First-principles data

the gas-phase ion-pair formation e⁻ + HfCl → Hf⁺ + Cl⁻ + e⁻ by ωB97M-V//ωB97X-D3(BJ) (remark: not checked against measurements; includes a large, rough spin-orbit shift; spin-contaminated; an atom's spin-orbit lowering may be too small) → 0 K thermochemical limit for the reaction 7.95 eV
bare AlN(10-10) slab, etch step PF3(g) → F (on 1 Al) + PF2 (on 1 Al and 1 N) (PF3 breaking its P-F bond), 0.93 nm² cell by HSE06-D3(BJ)//r²SCAN+rVV10 → theoretical thin-slab bandgap (before the etch step, surface states included) 3.89 eV, position of the slab's highest filled level prior to reaction, with the vacuum level set to zero -6.34 eV, slab conduction band minimum (CBM) including surface states, relative to vacuum, before reaction -2.45 eV, theoretical E_gap (thin slab, incl. surface states, products adsorbed) 3.59 eV
HfZrO4 (P-1), Na on Hf's site, an ordered alloy by hybrid DFT (HSE06) → highest stable charge q 1 e, lowest charge state that is stable -3 e
a-InGaZnO (In:Ga:Zn = 3:1:2), H atom (neighbours In at 1.78 Å (which has 5 O), Zn at 1.82 Å (4 O); nearest O at 2.46 and 2.46 Å) at interstitial H (charge -1; as H on metal; nearest metals In at 1.8 Å, Zn at 1.8 Å, In at 2.8 Å, Zn at 2.8 Å and Zn at 3.0 Å) by LAK on r²SCAN geometries (remark: such values missed their lab check, which had only other elements; a learned potential made the glass; usually not the lowest form at this charge; includes a lasting rearrangement of the glass) → quadrupolar coupling C_Q(²H) 0.064 MHz, η (EFG) 0.21